## 4H-SiC in P6_3mc, O interstitial, 4H polytype, charge +1, spin 1/2, about Cs symmetry, nucleus: C with 1 O at 1.39 Å and 2 Si at 1.81 Å, with the most spin
PBEsol on HSE06 geometries results
isotropic ¹³C hyperfine coupling a: 52.7 MHz
axial ¹³C hyperfine coupling b (A∥ = a + 2b): 62.0 MHz
net spin on the atom (in its Voronoi cell): 0.624 electrons